Calculated properties

Calculations on the (001) facet of Ta₆WC₇ (tantalum tungsten carbide) in C2/m (13.9 Å film) with r2SCAN yield a work function Φ of 3.89 eV.

Calculations on the (0001) facet of intermetallic Ti₂Pd₂Sn in R3̄m (14.2 Å film) with WC (remark: doubtful) yield a work function Φ of 3.80 eV.

Calculations on the (110) facet of intermetallic VIrAl₂ in Fm3̄m (4.3 Å film) with PBEsol+SOC yield a work function Φ of 4.50 eV.

Calculations on the (110) facet of intermetallic Nb₂WMo in F4̄3m (4.5 Å film) with PBEsol yield a work function Φ of 4.48 eV.

Calculations on the (010) facet of intermetallic FeCoPt₂ in Cm (6.7 Å film) with r2SCAN yield a work function Φ of 4.51 eV.

With r2SCAN, we obtain for the (101̄1) facet of intermetallic Ag₄In in R3̄m (10.3 Å film) a work function Φ of 4.02 eV.

Calculations on the (10-10) surface of Hf2GaN in P63/mmc (11.0 Å film) with rev-vdW-DF2 yield a work function Φ of 4.05 eV.

With PBEsol, we obtain for the (100) facet of CoTi₂S₄ (cobalt titanium sulfide) in C2/m (16.4 Å film) a work function Φ of 3.28 eV.

Calculations on a slab cut parallel to the (100) plane of intermetallic SrPtAuSn₂ (about 9 Å thick (on the ordered crystal's own axes)) with mBEEF yield a work function Φ of 4.13 eV.

Calculations on the (112̄0) facet of La₂NiCuO₆ (lanthanum nickel copper oxide) in R3̄ (8.2 Å film) with r2SCAN yield a work function Φ of 5.73 eV.

With PBEsol, we obtain for a slab cut parallel to the (010) plane of Y₃Si (yttrium silicide) (about 14 Å thick) a work function Φ of 2.97 eV.

With HSE06, we obtain for the (110) facet of intermetallic Ti₄WRu₃ in P4/mmm (10.8 Å film) a work function Φ of 4.57 eV.

With WC, we obtain for the (101̄0) facet of strontium nitride hydride in R3̄m (6.5 Å film) a work function Φ of 1.85 eV.

Calculations on the (101) facet of intermetallic Mg₂TiAu₃ in P4/mmm (12.1 Å film) with LDA yield a work function Φ of 3.76 eV.

Calculations on the (010) facet of intermetallic SrCaGa₂ in Amm2 (8.2 Å film) with LDA yield a work function Φ of 2.17 eV.

Calculations on the (010) facet of C54 titanium digermanide (8.5 Å film) with r2SCAN yield a work function Φ of 4.50 eV.

With optB88-vdW, we obtain for a slab cut parallel to the (112̄0) plane of InGaTe (indium gallium telluride) (about 8 Å thick, with Y for the outermost In) a work function Φ of 4.07 eV.

Calculations on the (110) facet of Sc₃Te₄ (scandium telluride) in C2/m (3.9 Å film) with SOGGA yield a work function Φ of 3.98 eV.

With r2SCAN, we obtain for a slab cut parallel to the (001) plane of BaCuSe₂ (barium copper selenide) (about 9 Å thick (on the ordered crystal's own axes), with Te for the outermost Se) a work function Φ of 5.43 eV.

With r2SCAN, we obtain for the (110) facet of tungsten in Pm3̄n (8.0 Å film) a work function Φ of 4.57 eV. In the lab, W (bcc, Im-3m) shows a work function of 5.25 eV (single crystal, (110) face, field emission retarding potential).

With N12, we obtain for the (100) facet of intermetallic MgY₄In₃ in I4/mmm (10.5 Å film) a work function Φ of 3.37 eV.

With PBEsol, we obtain for a slab cut parallel to the (001) plane of Sc₅Bi₄Se (scandium bismuth selenide) (about 15 Å thick (on the ordered crystal's own axes), with Sb for the outermost Bi) a work function Φ of 3.95 eV.

Calculations on a (001) film of Co5Ni2 (about 11 Å thick ({210} on the underlying cubic axes)) with PBEsol yield a work function Φ of 4.37 eV.

With r²SCAN+SOC, we obtain for the (100) facet of intermetallic V₃Ga₂ in P4/mbm (13.0 Å film) a work function Φ of 4.39 eV.